When a surface Mo atom (bonded to H, O and 10 Mo; 1.1 Å below the adsorbate-free surface's top heavy atom) beside intact adsorbed SiH3(NMe2) on Mo(110), with half a layer of O in threefold hollows (2×1) (coverage 0.89 per nm²) is calculated with PBEsol ΔSCF on r²SCAN+rVV10 geometries (remark: its lab check passed, but had no case like this; at best metastable, as a reacted form is lower), the EB(Mo 3d5/2) (EF = 0, calibrated to one experimental line) is 227.99 eV and the molybdenum 3d5/2 core-electron binding energy shift (ΔCEBE) from the same level in the substrate is 0.09 eV.